Calculated properties

According to r²SCAN-D4//rev-vdW-DF2, solid Zn(C8H14NO)2 (C8H14NO has SMILES CCCN=C(C)C=C(C)[O-]) (molecular crystal, space group C2, 2 formula units per primitive cell) (remark: the same calculation in rev-vdW-DF2 missed its lab check on differences between like compounds) has a static energy of sublimation ΔE_sub, phonons and molecular vibrations excluded of 134.6 kJ/mol, an enthalpy of sublimation at 298 K, estimated as the static sublimation energy minus 2RT of 129.6 kJ/mol and a D4 London dispersion contribution to the sublimation energy (no vibrations) of 78.7 kJ/mol. According to rev-vdW-DF2, solid Sc(C5Me5)(C4H14NSi2)2 (C4H14NSi2 has SMILES C[SiH](C)[N-][SiH](C)C) (ordered model of a disordered molecular solid, P-1 symmetry, primitive-cell Z = 2) (remark: this method missed its lab check on differences between like compounds; this functional's sublimation energies depend on the pseudopotentials) has a static energy of sublimation ΔE_sub, phonons and molecular vibrations excluded of 135.6 kJ/mol, an enthalpy of sublimation at 298 K, estimated as the static sublimation energy minus 2RT of 130.7 kJ/mol, a negative of the intermolecular lattice energy of 141.3 kJ/mol and an energy change on relaxing an isolated molecule from its crystal geometry of -5.7 kJ/mol. At the r²SCAN-D4//rev-vdW-DF2 level, the sublimation 1/2 Ga2(dmae)2(Me)4(s) → GaC6H16NO(g) (molecular crystal, space group Pna21, hypothetical packing copied from the In analogue) (remark: the same calculation in rev-vdW-DF2 missed its lab check on differences between like compounds) shows a static energy of sublimation ΔE_sub, phonons and molecular vibrations excluded of 107.0 kJ/mol and an enthalpy change on sublimation at 298 K of 102.1 kJ/mol. At the r²SCAN+rVV10//rev-vdW-DF2 level, the sublimation Al2(NMe2)4(Me)2(s) → Al2(NMe2)4(Me)2(g) (disordered molecular solid treated as ordered, P21/c symmetry, primitive cell of 4 formula units, packing assumed from the corresponding gallium compound) (remark: the same calculation in rev-vdW-DF2 missed its lab check on differences between like compounds) shows a static energy of sublimation ΔE_sub, phonons and molecular vibrations excluded of 109.8 kJ/mol and an enthalpy of sublimation at 298 K, estimated as the static sublimation energy minus 2RT of 104.8 kJ/mol.